{"formula": "Ta6Zn7", "sg": "R-3m", "case": "(11-20) surface", "xc": "r2SCAN", "work function Φ [eV]": 4.67}
{"formula": "(10-11) Zr3ON surface", "sg": "R-3", "xc": "r2SCAN", "work function Φ [eV]": 2.81}
{"formula": "Ta2Nb6B", "sg": "Cmcm", "case": "(061) surface", "xc": "r2SCAN", "work function Φ [eV]": 3.82}
{"formula": "HgCd2", "sg": "P63/mmc", "case": "(10-10) surface", "xc": "r²SCAN+rVV10", "work function Φ [eV]": 4.15}
{"formula": "(11-20) Rb2K4O surface", "sg": "P-6m2", "xc": "r2SCAN", "work function Φ [eV]": 2.09}
{"formula": "(11-20) MgWMoN4 surface", "sg": "R3m", "xc": "r2SCAN", "work function Φ [eV]": 3.67}
{"formula": "TiRu4BeSi2", "sg": "I41/amd", "case": "(110) surface", "xc": "r2SCAN", "work function Φ [eV]": 4.67}
{"formula": "tantalum monocarbide (TaC)", "sg": "P6_3/mmc", "case": "(10-12) face", "xc": "r2SCAN", "work function Φ [eV]": 3.81, "experimental value": "TaC (Fm-3m): work function = 3.8 eV"}
{"formula": "(11-22) Ti6ON surface", "sg": "P-31c", "xc": "r2SCAN", "work function Φ [eV]": 3.94}
{"formula": "(10-11) TiV2Mo6 surface", "sg": "P-31m", "xc": "r2SCAN", "work function Φ [eV]": 4.20}
{"formula": "(10-11) Sc2Tc3Ru surface", "sg": "P6_3/mmc", "xc": "r2SCAN", "work function Φ [eV]": 3.53}
{"formula": "(01-13) Ba2Pd surface", "sg": "P-3m1", "xc": "r2SCAN", "work function Φ [eV]": 2.21}
{"formula": "(001) Cs3Au7 surface", "sg": "P-1", "xc": "r²SCAN+rVV10", "work function Φ [eV]": 1.64}
{"formula": "(213) CaZn2In2 surface", "sg": "I4/mmm", "xc": "r2SCAN", "work function Φ [eV]": 3.71}
{"formula": "Ca2Nd2O3N", "sg": "R-3m", "case": "(01-18) surface", "xc": "r2SCAN", "work function Φ [eV]": 2.00}
{"formula": "(10-14) SrErS2 surface", "sg": "R-3m", "xc": "r2SCAN", "work function Φ [eV]": 1.77}
{"formula": "(311) TaZn2 surface", "sg": "Fd-3m", "xc": "r²SCAN+rVV10", "work function Φ [eV]": 4.41}
{"formula": "copper(II) telluride (CuTe)", "sg": "Fm-3m", "case": "(211) face", "xc": "r²SCAN+rVV10", "work function Φ [eV]": 5.12}
{"formula": "RuBe3", "sg": "I4/mmm", "case": "(213) surface", "xc": "r2SCAN", "work function Φ [eV]": 4.67}
{"formula": "(0001) HgSb2 surface", "sg": "P-3m1", "xc": "r²SCAN+rVV10", "work function Φ [eV]": 4.20}
{"formula": "(111) Sc4ZrAu5 surface", "sg": "P4/m", "xc": "r2SCAN", "work function Φ [eV]": 3.69}
{"formula": "(110) HfTiNb2 surface", "sg": "F-43m", "xc": "r2SCAN", "work function Φ [eV]": 4.33}
{"formula": "(211) Ba3Bi4O12 surface", "sg": "Im-3m", "xc": "r2SCAN", "work function Φ [eV]": 4.64}
{"formula": "(116) Ni3CdZn2Al12 surface", "sg": "I4_1/amd", "case": "NM calculation", "xc": "r2SCAN", "work function Φ [eV]": 4.33}